{"compound": "HgCaF4", "space_group": "P4/mmm, no. 123", "system": "start: r²SCAN", "method": "G₀W₀@r2SCAN", "minimum direct G0W0 band gap (r2SCAN starting point) [eV]": 5.87, "ΔE_g (direct minus fundamental, G0W0 from r²SCAN) [eV]": 0.11}
{"compound": "Cd2Hg2Te3Se", "space_group": "Pmm2, no. 25", "method": "the study of doping limits (r2SCAN+rVV10, against HSE06's band edges)", "p-type Fermi-level pinning energy above the valence-band maximum [eV]": -0.20, "n-type pinning energy below the CBM [eV]": -0.43}